First-principles data

[r2SCAN with half a core hole] amorphous Ga-Zn oxide (Ga:Zn = 1:2), O atom (neighbours Ga at 1.84 Å (which has 4 O), Zn at 1.91 Å (3 O), Zn at 1.92 Å (4 O); 3.41 Å from the defect) at an O vacancy (charge +2; the missing O was bonded to 1 Ga and 3 Zn; nearest metals Zn at 2.3 Å, Zn at 2.8 Å, Zn at 3.3 Å, Zn at 3.3 Å and Zn at 3.6 Å), 1 eV broadening, energy scale calibrated to ZnO's measured peak (remark: not checked against measurements; a learned potential made the glass; includes a lasting rearrangement of the glass): peak cross-section of the O K-edge absorption (1st of 4 peaks) = 1.47 Mb, peak cross-section of the O K-edge absorption (2nd of 4 peaks) = 0.88 Mb, peak cross-section of the O K-edge absorption (3rd of 4 peaks) = 0.56 Mb, peak cross-section of the O K-edge absorption (4th of 4 peaks) = 0.62 Mb